Computed values

a-SiO2 slab with 4.1 surface OH per nm², tetrakis(dimethylamido)hafnium adsorbed on a full inhibitor layer of pivalic acid (bound by tBuCOOH + OH* → C5H9O2* + H2O; 2.8 per nm²), less one molecule per cell,, 1.45 nm² surface unit cell by transition-state theory on r²SCAN+rVV10 (remark: not checked against measurements; one patch of a glass that a learned potential made; the slab has a lower form; with estimated vibrations) → Arrhenius activation energy of molecular desorption (250 °C) 0.84 eV, log10 of the prefactor of molecular desorption in s⁻¹ (250 °C) 19.1, log10 of the rate constant of molecular desorption in s⁻¹ (150 °C) 9.1, log10 of the rate constant of molecular desorption in s⁻¹ (250 °C) 11.0, log10 of the rate constant of molecular desorption in s⁻¹ (350 °C) 12.3
a-Si3N4 with an areal density of 4.3 per nm² for NH2 and 4.3 per nm² for NH, MoO2Cl2 adsorbed on a full inhibitor layer of methanesulfonic acid (bound by MeSO3H + NH2* → CH3SO3* + NH3; 3.4 per nm²), less one molecule per cell,, 1.16 nm² surface unit cell by transition-state theory on ωB97M-V//r²SCAN+rVV10 (remark: not checked against measurements; one patch of a glass that a learned potential made; the slab has a lower form; with estimated vibrations) → Arrhenius activation energy of molecular desorption (400 °C) 1.08 eV, log10 of the rate constant of molecular desorption in s⁻¹ (250 °C) 7.8, log10 of the rate constant of molecular desorption in s⁻¹ (400 °C) 10.1, log10 of the rate constant of molecular desorption in s⁻¹ (550 °C) 11.6